First-principles data

compound & system & theory & remark & result \\
\hline
interstitial O in a stack of orthorhombic Hf0.5Zr0.5O2 between TiN(111) electrodes & 1.2 Å from the electrode's outer plane at interface 2, 6.3×10¹³ per cm² & LAK & one site in one model; not checked against measurements & ΔE$_{f}$ at the gate-electrode Fermi level, O$_{2}$ molecules as reference -5.79 eV \\
Si substituting for Ni at the metastable form of the coincidence interface of Si-terminated NiSi2(111) with N-terminated TiN(111) & substituting for Ni 2.3 Å from the interface plane, one antisite atom per 0.88 nm², matched at 7:12 surface cells, rotated by 10.9°, TiN strained by -2.8% and -2.8% & r²SCAN & not checked against measurements; an idealized interface, with no sites tried inside the TiN; the clean interface may be only metastable & energy change on moving the solute from a substitutional site in bulk NiSi$_{2}$ to the segregation site -1.04 eV \\
free-standing (001) slab of antipolar orthorhombic (Pbca) HfO$_{2}$ with 8 cation layers & indexed on a 10.0 × 5.2 × 5.0 Å cell, bare & r²SCAN+rVV10 & not checked against measurements & average metal–oxygen bond distance for surface O bonded to 2 cations 1.97 Å; ⟨q$_{Bader}$⟩ of surface O_2c -1.22 e; average metal–oxygen bond distance for surface O bonded to 3 cations 2.11 Å; ⟨q$_{Bader}$⟩ of surface O_3c -1.30 e; average metal–oxygen bond distance for surface O bonded to 4 cations 2.18 Å; ⟨q$_{Bader}$⟩ of surface O_4c -1.33 e \\
amorphous ternary oxide containing indium and zinc in a mole ratio of 5 to 1 & O atom (bonded to 2 In and 1 Zn; 3.96 Å from the defect) at interstitial H (charge +1; as a hydroxyl; nearest metals In at 2.5 Å, In at 2.6 Å, In at 2.7 Å, In at 2.9 Å and In at 3.0 Å) & r²SCAN & such values missed their lab check; a learned potential made the glass; the sign means little, as η is near 1 & ¹⁷O quadrupolar coupling constant C_Q 4.16 MHz; η$_{Q}$ 0.98 \\
amorphous InGaZnO_x (In/Ga/Zn molar ratio 1/1/4) & O atom (neighbours Ga at 1.83 Å (which has 5 O), Zn at 1.95 Å (4 O), In at 2.06 Å (6 O)), defect-free, quenched sample 3, 1 eV broadening, energy scale calibrated to ZnO's measured peak & LAK with a full core hole on r²SCAN geometries & such values missed their lab check; a learned potential made the glass & O K-edge onset energy (σ = 0.25 Mb) 532.11 eV; O K-edge XAS intensity-weighted average energy (IWAE, 528–548 eV) 538.96 eV; energy of the 1st of 3 peaks in the oxygen K-edge X-ray absorption spectrum 533.8 eV; energy position of oxygen K-edge XANES peak 2 of 3 540.1 eV; position of the 3rd of 3 oxygen K-edge X-ray absorption peaks 545.5 eV \\
a-SiO$_{2}$ & one HCl molecule, at one cell's lowest site, centred 3.11 Å from the nearest atom of the undisturbed glass, closest contact H to O 1.85 Å & r²SCAN+rVV10 & not checked against measurements; a learned potential made the glass & insertion energy (from the gas phase, negative when bound) -0.42 eV; ZPE correction to E$_{sol}$ 0.05 eV \\
the reaction TiI3* → TiI2* + I* on Si-terminated TiSi(210) (axes b < c < a) & - & r²SCAN+rVV10//rev-vdW-DF2 & the same calculation in rev-vdW-DF2 missed its lab check; the top lies below the separated reactants or products & intrinsic activation energy of the surface step, from the adsorbed reactant 0.56 eV \\
Hf(NH$_{2}$)Cl$_{3}$* + H* -> Hf(NH$_{2}$)Cl$_{2}$* + HCl* on Hf/N-terminated HfN (100) & - & harmonic transition-state theory on optB88-vdW//rev-vdW-DF2 & the same calculation in rev-vdW-DF2 missed its lab check on barriers; the program warned about an electronic state; freeing the products takes more than this barrier; a much lower path may exist; probably too high; only an estimate, as no saddle converged; a reactant or product has no intact minimum & log₁₀(k$_{1}$/s⁻¹), forward step, per site with θ = 1 for each adsorbed reactant, T = 200 °C -19.1; log₁₀(k$_{1}$/s⁻¹), forward step, per site with θ = 1 for each adsorbed reactant, T = 300 °C -13.1; log₁₀(k$_{1}$/s⁻¹), forward step, per site with θ = 1 for each adsorbed reactant, T = 400 °C -9.0 \\
(100) facet of HfF$_{4}$ & reaction Hf* + PEt3(g) → Hf(PEt3)* at a top Hf atom (originally bonded to 6 F), 1.52 nm² cell & RPBE//r²SCAN+rVV10 & not checked against measurements & reaction energy of the ligand's uptake -0.46 eV \\
gaseous tantalum pentabromide (TaBr5) & Br atom (bonded to Ta; Br-Ta 2.48 Å; one of 2 alike), isolated molecule & PBEsol ΔSCF on r²SCAN+rVV10 geometries & its lab check passed, but lacked some of these elements & Br 3d5/2 BE (vs. E$_{vac}$, one-point calibration to experiment) 75.58 eV; Br 3d5/2 binding energy shift relative to Br bonded to H in gas-phase HBr -1.78 eV \\
the gas-phase ion-pair formation e⁻ + GaCl3(NMe3) → GaCl2(NMe3)⁺ + Cl⁻ + e⁻ & - & PBE0-D3(BJ)//ωB97X-D3(BJ) & not checked against measurements & thermochemical threshold at 0 K 7.29 eV \\
first intermediate in the aqueous cleavage of the Si-N bond of Si(NHSiH3)3-NH2 (a cluster model of silicon nitride) by water (helped by ethylenediamine) & 3 further explicit waters, etchant at 1 mol/L, associative path; at this point: adduct & ωB97M-V/SMD//B3LYP-D4 & - & Si(central)–N(leaving) Wiberg index 0.60; IAO charge on the central Si atom 1.68 e; IAO-derived partial atomic charge on the N being displaced -0.99 e; Si–O Wiberg index for the newly created bond 0.45 \\
wet-etch step in which aqueous OH⁻ breaks the Si-O bond of the SiO$_{2}$ cluster model Si(OH)$_{2}$F-OSi(OH)$_{3}$ & no further explicit waters, etchant at 1 mol/L, associative path & ωB97M-V/SMD//B3LYP-D4 & this method missed its lab check; the change with temperature is unreliable; with so few waters the separated reactants lie too high, so the etchant seems too reactive & Gibbs free energy barrier at 80 °C (largest rise from the reactants or any preceding minimum) 38.3 kJ/mol; lg(k/s⁻¹) per bond from Eyring theory at 80 °C and c(etchant) = 1 mol/L 7.2 \\
the gas-phase dissociative ionization e⁻ + OsO → Os⁺ + O + 2 e⁻ & - & ωB97M-V//ωB97X-D3(BJ) & not checked against measurements; a ground state's spin is unsure; spin-contaminated; lacks the spin-orbit correction & thermochemical threshold at 0 K 13.25 eV \\
a shorted capacitor of polar (Pca21) ZrO2 (001) between W(110) electrodes & 8 cation planes thick, bcc W strained to fit the film, abrupt single-domain model, polarization counted from cubic fluorite & r²SCAN+rVV10 & not checked against measurements & polarisation along the film normal at mid-thickness as a proportion of its bulk value 105 % \\
polar orthorhombic (Pca21) Hf$_{0.5}$Zr$_{0.5}$O$_{2}$ with Yb on 12.5% of the cation sites and compensating vacancies on 3.12% of the O sites & stress-free, one quasi-random Hf14Zr14Yb4O62 cell, uniform polarization reversal with oxygen crossing the cation planes, through Pbcm & r²SCAN+rVV10 & not checked against measurements & ferroelectric switching barrier 169.9 meV per formula unit; ΔE(reversed − initial), same dopant site occupancy 18.4 meV per formula unit; half the switched polarization along c 70.6 μC/cm2 \\